Computed values

The O atom (of those within 4 Å) whose 1s level changes most at an O vacancy (charge 0) in amorphous indium gallium zinc oxide with an atomic ratio of In:Ga:Zn = 4:1:1 was studied in r2SCAN ΔSCF (remark: not checked against measurements; a learned potential made the glass; some sites may ionize in a larger cell; some sites aren't minima in HSE06; some sites include a lasting rearrangement of the glass), where its O 1s core-level shift (CLS) averaged over the 3 sites with 3 In as bonded neighbours and referenced to the mean O binding energy in the defect-free film equals -0.31 eV, its average O 1s binding energy of the 3 sites bonded to 3 In and 1 Zn minus the average for O in the defect-free film equals 0.06 eV and its O 1s core-level shift (CLS) averaged over the 6 sites with 4 In as bonded neighbours and referenced to the mean O binding energy in the defect-free film equals -0.03 eV. A random atom in amorphous indium gallium zinc oxide with an atomic ratio of In:Ga:Zn = 2:1:1 (defect-free) was studied in LAK ΔSCF on r2SCAN geometries (remark: not checked against measurements; a learned potential made the glass), where its average O 1s binding energy of the 7 sites bonded to 3 In and 1 Ga minus the average for O in the defect-free film equals 0.17 eV, its O 1s core-level shift (CLS) averaged over the 7 sites with 4 In as bonded neighbours and referenced to the mean O binding energy in the defect-free film equals -0.20 eV and its average O 1s binding energy shift of the 4 O atoms coordinated by 1 In, 2 Ga and 1 Zn, with respect to the O average in the defect-free film equals 0.59 eV. Within PBEsol ΔSCF on HSE06 geometries, an O atom (bonded to 1 Al at 1.79 Å, 1 Ga at 1.90 Å and 1 Zn at 1.97 Å; 4.3 Å from the defect's centre; 1.8 Å into the amorphous InGaZnO4 from the interface) at an O vacancy with added 2 Cl (charge 0; 0.4 Å into the amorphous InGaZnO4 from the interface) in a stack of amorphous Al₂O₃/amorphous InGaZnO₄ heterostructure (remark: atoms' shifts narrowly missed their lab check; one small model of the interface; includes a wider rearrangement of the stack) is found to have an O 1s BE shift vs. the same atom without the defect of 0.92 eV, an initial-state part of the defect-induced O 1s BE shift (same atom, with vs. without the defect) of 0.72 eV and a ΔEB^final(O 1s), screening term only, vs. the same atom without the defect of 0.20 eV. Within PBEsol ΔSCF on HSE06 geometries, an O atom (bonded to 2 Si at 1.64 to 1.65 Å with an angle of 153°; 2.5 Å from the defect's centre; 4.4 Å into the amorphous Si4O5N2 from the other interface) at a Si dangling bond (backed by two N and one O) with added OH (charge 0; 4.2 Å into the amorphous Si4O5N2 from the interface) in a stack of Si₄O₅N₂ layer on the (001) surface of silicon (remark: atoms' shifts narrowly missed their lab check; one small model of the interface) is found to have an O 1s BE shift vs. the same atom without the defect of 0.21 eV, an initial-state part of the defect-induced O 1s BE shift (same atom, with vs. without the defect) of 0.26 eV and a ΔEB^final(O 1s), screening term only, vs. the same atom without the defect of -0.05 eV. An O atom (bonded to 1 Si at 1.62 Å and 1 Hf at 2.02 Å with an angle of 149°; 2.5 Å from the defect's centre; 1.3 Å into the amorphous SiO2 from the interface) at an O vacancy with added 2 H (charge +2; 0.9 Å into the monoclinic HfO2 from the interface) in a stack of m-HfO₂(001)/a-SiO₂ heterostructure was studied in r2SCAN ΔSCF on HSE06 geometries (remark: atoms' shifts narrowly missed their lab check; one small model of the interface), where its O 1s BE shift vs. the same atom without the defect equals 0.72 eV. Within LAK ΔSCF on r2SCAN geometries, the O atom (of those within 4 Å) whose 1s level changes most at an O vacancy (charge +2) in amorphous In-Zn-O with In:Zn = 5:1 (remark: not checked against measurements; a learned potential made the glass; without the cell's charged background, about 0.2 eV higher per unit of positive charge; some sites aren't minima in HSE06; some sites include a lasting rearrangement of the glass) is found to have an O 1s core-level shift (CLS) averaged over 34 sites and referenced to the mean O binding energy in the defect-free film of 0.35 eV, a lowest O 1s core-level shift among 34 sites, relative to the mean O 1s binding energy of the defect-free film of -0.76 eV, an O 1s core-level binding energy shift relative to the O average in the defect-free film (maximum over 34 sites) of 1.10 eV, an average O 1s binding energy of the 4 sites bonded to 2 In and 1 Zn minus the average for O in the defect-free film of 0.04 eV, an O 1s core-level shift (CLS) averaged over the 7 sites with 3 In as bonded neighbours and referenced to the mean O binding energy in the defect-free film of 0.19 eV and an average O 1s binding energy of the 8 sites bonded to 3 In and 1 Zn minus the average for O in the defect-free film of 0.46 eV. An O atom (of a hydroxyl; neighbours Ga at 1.93 Å (which has 5 O), In at 2.23 Å (6 O); H at 0.987 Å; 0.99 Å from the defect) at interstitial H (charge +1; as a hydroxyl; nearest metals Ga at 2.4 Å, In at 2.6 Å, Ga at 2.7 Å, Ga at 3.1 Å and Ga at 3.2 Å) in amorphous In-Ga-Zn oxide (In:Ga:Zn = 3:2:1) was studied in HSE06 ΔSCF on r2SCAN geometries (remark: a learned potential made the glass; includes a lasting rearrangement of the glass; without the cell's charged background, about 0.2 eV higher per unit of positive charge), where its O 1s core-level binding energy shift relative to the O average in the defect-free film equals 1.34 eV. Within r2SCAN ΔSCF, an O atom (neighbours In at 2.11 Å (which has 6 O), In at 2.21 Å (5 O), In at 2.29 Å (5 O), In at 2.38 Å (4 O); 2.97 Å from the defect) at an O vacancy holding one H (charge -1; as H on metal; the missing O was bonded to 4 In; nearest metals In at 1.9 Å, In at 2.2 Å, In at 2.4 Å, In at 2.4 Å and In at 3.4 Å) in glassy In₂O₃ (remark: not checked against measurements; a learned potential made the glass; it may ionize in a larger cell; metals trap two of the electrons, and in HSE06 such forms are almost never as stable as charge +1; includes a lasting rearrangement of the glass; without the cell's charged background, about 0.2 eV higher per unit of positive charge) is found to have an O 1s core-level binding energy shift relative to the O average in the defect-free film of -0.25 eV. W_Hf–Al_Hf in ZrHfO₄ in Pc (polar orthorhombic phase, Hf and Zr in alternate (001) planes, charge +1, atom: O with 1 Al at 2.05 Å, 2 Zr at 2.17 to 2.43 Å and 1 W at 2.19 Å, 2.1 Å from the defect) was studied in r2SCAN ΔSCF (remark: such values missed their lab check), where its O 1s binding energy shift with respect to the corresponding site in the pristine bulk equals -0.03 eV, its O 1s BE shift referenced to the mean over O sites in the pristine host equals 0.19 eV, its O 1s initial-state CLS vs. the equivalent site in defect-free bulk equals 0.19 eV and its screening contribution to the O 1s binding-energy shift with respect to the corresponding site in the pristine crystal equals -0.22 eV. Within r2SCAN ΔSCF on HSE06 geometries, an O atom (bonded to 2 Si at 1.61 to 1.68 Å with an angle of 119°; 3.1 Å from the defect's centre; 0.4 Å into the amorphous SiO2 from the interface) at a Ge dangling bond (backed by two Si and one Ge) (charge -1; 0.9 Å into the Si0.25Ge0.75 from the interface) in a stack of relaxed-Si₀.₂₅Ge₀.₇₅(001)/SiO₂ heterostructure (remark: atoms' shifts narrowly missed their lab check; one small model of the interface; the alloy is an ordered stand-in) is found to have an O 1s BE shift vs. the same atom without the defect of -0.55 eV. Within r2SCAN ΔSCF on HSE06 geometries, an O atom (bonded to 1 C at 1.24 Å and 1 Zn at 1.97 Å with an angle of 144°; bonded to the added C; 4.6 Å into the amorphous InGaZnO4 from the interface) at C on O's site with added F (charge +5; 4.4 Å into the amorphous InGaZnO4 from the interface) in a stack of simulation model 2 of a non-crystalline SiO₂ layer over non-crystalline InGaZnO₄ (remark: atoms' shifts narrowly missed their lab check; one small model of the interface; includes a wider rearrangement of the stack; an unsure alignment; atoms move off their sites) is found to have an O 1s BE shift vs. the same atom without the defect of 2.22 eV. Within LAK ΔSCF on r2SCAN geometries, an O atom (neighbours Zn at 1.93 Å (which has 3 O), Zn at 1.96 Å (4 O), Zn at 1.97 Å (4 O), Zn at 2.13 Å (5 O); 2.8 Å from the defect) at an O vacancy holding two H (charge 0; as two H on metals; the missing O was bonded to 1 In, 1 Ga and 2 Zn; nearest metals Ga at 1.8 Å, Zn at 2.1 Å, In at 2.4 Å, Zn at 2.6 Å and Ga at 3.3 Å) in amorphous indium gallium zinc oxide with an atomic ratio of In:Ga:Zn = 1:1:4 (remark: not checked against measurements; a learned potential made the glass) is found to have an O 1s core-level binding energy shift relative to the O average in the defect-free film of -0.04 eV. Within PBEsol ΔSCF on HSE06 geometries, an O atom (bonded to 1 Si at 1.59 Å and 1 Ga at 1.79 Å with an angle of 129°; 3.7 Å from the defect's centre; 0.9 Å into the amorphous SiO2 from the interface at the Ga face (0001) of GaN) at an N vacancy with added F (charge 0; 0.2 Å into the GaN from the interface at the Ga face (0001) of GaN) in a stack of SiO2 on the polar faces of GaN (remark: atoms' shifts narrowly missed their lab check; one small model of the interface) is found to have an oxygen 1s binding energy minus its average over the interior of the amorphous SiO₂ lacking the defect of -1.47 eV, an O 1s initial-state shift with respect to the average binding energy in the interior of the amorphous SiO₂ without the defect of -0.56 eV and a total minus initial-state O 1s BE shift, both measured from the mean line inside the amorphous SiO₂ with the defect absent of -0.91 eV. An O atom (bonded to 4 Al at 1.86 to 2.18 Å; 4.3 Å from the defect's centre; 3.1 Å into the amorphous Al2O3 from the interface at the Si face (0001) of 4H-SiC) at an O vacancy (charge 0; 5.3 Å into the amorphous Al2O3 from the interface at the C face (000-1) of 4H-SiC) in a stack of Al₂O₃/4H-SiC(0001) was studied in HSE06 ΔSCF (remark: atoms' shifts narrowly missed their lab check; one small model of the interface), where its oxygen 1s binding energy minus its average over the interior of the amorphous Al₂O₃ lacking the defect equals -0.38 eV. Cuᵢ–La_Al in sapphire (Al₂O₃) (charge +1, atom: O with 3 Al at 1.81 to 1.86 Å and 1 La at 2.54 Å, 2.5 Å from the defect) was studied in HSE06 ΔSCF on r2SCAN geometries (remark: such values missed their lab check), where its O 1s core-level shift relative to the perfect crystal equals 0.15 eV. Within r2SCAN ΔSCF on HSE06 geometries, an O atom (bonded to 3 Hf at 2.06 to 2.26 Å; 4.0 Å from the defect's centre; 3.0 Å into the amorphous HfO2 from the interface) at a Ge dangling bond (backed by three Ge) with added Cl (charge 0; 0.2 Å into the amorphous HfO2 from the interface) in a stack of HfO₂ layer on the (001) surface of germanium (remark: atoms' shifts narrowly missed their lab check; one small model of the interface; includes a wider rearrangement of the stack) is found to have an oxygen 1s binding energy minus its average over the interior of the amorphous HfO₂ lacking the defect of -0.36 eV. An O atom (in C3H7O; bonded to C, and to Zn of the surface; accepting 2 H bonds from O) of reacted iPrOH (split into C3H7O (on Zn) and H (on O)) on hydroxylated w-ZnO(0001) with a bridging OH coverage of 5.6 nm⁻² (coverage 0.92 per nm²) was studied in HSE06 ΔSCF on r2SCAN+rVV10 geometries (remark: not checked against measurements; the slab has an unscreened polarization field; other products may be lower), where its ΔEB(O 1s) relative to O bonded to H and C in the free 2-propanol molecule equals -4.70 eV. An O atom (bonded to C, and to Hf of the surface) of intact adsorbed HCOOH on clean monoclinic HfO₂(001) slab (coverage 0.95 per nm²) was studied in PBEsol ΔSCF on r2SCAN+rVV10 geometries (remark: not checked against measurements; the surface is metastable, as it has a lower form; at best metastable, as a reacted form is lower; a bond of the surface opens), where its chemical shift ΔEb of the oxygen 1s binding energy relative to oxygen bonded to carbon in HCOOH vapour equals -1.47 eV. The O atom (of those within 4 Å) whose 1s level changes most at an O vacancy holding one H (charge -1; with two electrons trapped on metals) in amorphous In-Ga-O with In:Ga = 1:2 was studied in r2SCAN ΔSCF (remark: not checked against measurements; a learned potential made the glass; without the cell's charged background, about 0.2 eV higher per unit of positive charge; some sites may ionize in a larger cell; some sites aren't minima in HSE06; some sites include a lasting rearrangement of the glass; most sites are probably less stable than at charge +1), where its O 1s core-level shift (CLS) averaged over 25 sites and referenced to the mean O binding energy in the defect-free film equals -0.24 eV, its lowest O 1s core-level shift among 25 sites, relative to the mean O 1s binding energy of the defect-free film equals -1.14 eV, its O 1s core-level binding energy shift relative to the O average in the defect-free film (maximum over 25 sites) equals 0.67 eV, its O 1s core-level shift (CLS) averaged over the 5 sites with 3 Ga as bonded neighbours and referenced to the mean O binding energy in the defect-free film equals 0.27 eV, its average O 1s binding energy of the 6 sites bonded to 2 In and 1 Ga minus the average for O in the defect-free film equals -0.83 eV and its average O 1s binding energy of the 3 sites bonded to 2 In and 2 Ga minus the average for O in the defect-free film equals -0.22 eV. An O atom (in H2O, which has no bond to the surface; bonded to 2 H) of reacted H2O2 (split into H2O (with no bond to the surface) and O (on Si)) on chlorine-terminated silicon (111) with one chlorine atom on each outermost silicon atom (coverage 0.87 per nm²) was studied in HSE06 ΔSCF on r2SCAN+rVV10 geometries (remark: not checked against measurements; other products may be lower), where its O 1s BE shift (ref. O bound to H and O in H₂O₂ gas) equals -2.93 eV. An O atom (of a hydroxyl; neighbours In at 2.12 Å (which has 6 O), Ga at 2.17 Å (6 O), In at 2.52 Å (4 O); H at 0.972 Å; 0.97 Å from the defect) at interstitial H (charge -1; as a hydroxyl; nearest metals In at 2.5 Å, Ga at 2.7 Å, In at 2.8 Å, In at 2.8 Å and Ga at 2.9 Å) in amorphous In-Ga-O with In:Ga = 2:1 was studied in r2SCAN ΔSCF (remark: a learned potential made the glass; it may ionize in a larger cell; metals trap two of the electrons, and in HSE06 such forms are almost never as stable as charge +1; includes a lasting rearrangement of the glass; without the cell's charged background, about 0.2 eV higher per unit of positive charge), where its O 1s core-level binding energy shift relative to the O average in the defect-free film equals 1.23 eV. Within HSE06 ΔSCF, an O atom (bonded to 2 Ge at 1.75 to 1.87 Å with an angle of 106°; 2.2 Å from the defect's centre; 2.0 Å into the amorphous GeO2 from the interface) at interstitial H (charge -1; 0.1 Å into the amorphous GeO2 from the interface) in a stack of GeO₂ layer on the (001) surface of germanium (remark: atoms' shifts narrowly missed their lab check; one small model of the interface; includes a wider rearrangement of the stack; atoms move off their sites) is found to have an oxygen 1s binding energy minus its average over the interior of the amorphous GeO₂ lacking the defect of -1.82 eV. An O atom (bonded to 2 Al at 1.74 to 1.76 Å and 1 Zn at 1.93 Å; bonded to the added Zn; 3.1 Å into the amorphous Al2O3 from the interface) at Zn on Al's site (charge -1; 2.1 Å into the amorphous Al2O3 from the interface) in a stack of amorphous Al2O3 on amorphous InGaZn4O7 was studied in HSE06 ΔSCF (remark: atoms' shifts narrowly missed their lab check; one small model of the interface), where its oxygen 1s binding energy minus its average over the interior of the amorphous Al₂O₃ lacking the defect equals -0.16 eV. An O atom (neighbours Zn at 1.94 Å (which has 4 O), Zn at 1.95 Å (4 O), Zn at 2.09 Å (5 O), In at 2.15 Å (5 O)) in amorphous In-Zn-O with In:Zn = 1:5 (defect-free, quenched sample 4) was studied in HSE06 ΔSCF on r2SCAN geometries (remark: not checked against measurements; a learned potential made the glass), where its O 1s core-level binding energy shift relative to the O average in the defect-free film equals -0.13 eV.